Calculated properties

the gas-phase reaction TiCl3(NH2) → TiCl3 + NH2 | PBE0-D3(BJ) | initial-state Ti-N bond length for the ligand that is lost 1.839 Å | total Mayer-Wiberg bond order to the leaving ligand 1.21 | inverse compliance constant of the breaking bond 388 N/m | q_Bader(leaving ligand) in the reactant -0.41 e | unrelaxed electronic dissociation energy 359 kJ mol⁻¹
amorphous InGaZnO4 quenched at 270 K/ps, O atom (bonded to 1 Ga and 2 Zn at 1.81 to 2.02 Å), defect-free, melt-quenched sample 5 | r2SCAN with semicore states (remark: such values missed their lab check; a learned potential made the glass) | NQCC C_Q for ¹⁷O 4.34 MHz
wz-GaN:Sr,Hf with 12.5% Sr and 12.5% Hf as percentages of all cation sites, zero stress, single Ga36Sr6Hf6N48 SQS, monodomain state | r2SCAN (remark: not checked against measurements) | piezoelectric coefficient e33 0.87 C/m² | piezoelectric coefficient e31 -0.39 C/m² | piezoelectric coefficient e15 -0.27 C/m² | thin-film piezoelectric stress constant e31,f (clamped) -0.74 C/m²
the aqueous cleavage of the Zn-O bond of Zn(OH)(H2O)2-OZn(OH)(H2O)2 (a cluster model of an oxide of In, Ga, Zn or Sn, such as IGZO or ITO) by NH3, 3 further explicit waters, etchant at 1 mol/L, a path on which the metal first binds the new group | ωB97M-V/SMD//B3LYP-D4 (remark: this method missed its lab check; includes the metal's uptake of water; the metal may hold too few waters; forms with a further bridge, which can be much lower, were left out) | Eel(reactant complex) − Eel(separated reactants) -82.5 kJ mol⁻¹ | electronic energy of the Zn–N bond-forming first transition state with respect to the separated reactants -56.8 kJ mol⁻¹ | electronic energy of the intermediate (bond intact, new non-water ligand on the metal) relative to separated reactants -115.8 kJ mol⁻¹ | relative electronic energy of TS2 (Zn-O scission, separated reactants as zero) -71.2 kJ mol⁻¹ | ΔE_elec of the product complex vs. separated reactants -90.6 kJ mol⁻¹
GaAs, complex formed by a gallium vacancy and an arsenic vacancy, lowest-energy configuration for each charge state | HSE06 | relaxation volume in charge state 0 0.8 Å^3 | slope of the defect formation energy versus biaxial strain in the (001) plane (tensile positive) for charge state 0 -4 meV/% | strain derivative of the defect formation energy for uniaxial stress along [110] (tensile strain positive), charge state 0, minimum over defect orientations -16 meV/% | strain derivative of the defect formation energy for uniaxial stress along [110] (tensile strain positive), charge state 0, maximum over defect orientations 12 meV/%
thermal Ir ALD on Ir(111) with (EtCp)Ir(CHD) as the precursor and (CH3)2NNH2 as the co-reactant, doses: 10 Pa for 2 s then 100 Pa for 10 s, with 5 s purges, chd: 1,3-cyclohexadiene | a mean-field microkinetic model on rev-vdW-DF2 (worse than guessing on published processes) (remark: this model missed its lab check; the model has no sink for the precursor's carbon, so any that stays limits growth; no growth of Ir, with solid C favoured; that may be false, as this functional puts deposition too far uphill) | net Ir gain per ALD cycle at a substrate temperature of 100 °C 0.00 atoms/nm² | net Ir gain per ALD cycle at a substrate temperature of 200 °C 0.00 atoms/nm²
Cu2O(100) with 5.6 bridging OH per nm² (a model of copper's native oxide), reaction Mo(CO)6 → Mo(CO)5* + CO, 1.43 nm² cell | optB88-vdW//r2SCAN+rVV10 (remark: not checked against measurements) | reaction energy to the adsorbed products, relative to the separated reactants 0.01 eV | reaction energy between isolated reactants and isolated products 0.20 eV | energy of desorption of the volatile product 0.19 eV
Si–H oxidation in SiH(SiH3)2–H (Si cluster model) by HOCl(aq), 3 extra explicit waters, c(etchant) = 1 mol/L, oxidation in one step | PBE0-D3(BJ)/SMD//B3LYP-D4 (remark: this method missed its lab check) | ΔG(separated reactants → reactant complex) at 25 °C 30.3 kJ mol⁻¹ | Gibbs energy of the transition state relative to the separated reactants (Si-O forms, H-O forms, Si-H breaks, O-Cl breaks and 2 H transfers, 25 °C) 114.1 kJ/mol | relative Gibbs energy of the post-reaction complex (25 °C, separated reactants as zero) -323.1 kJ mol⁻¹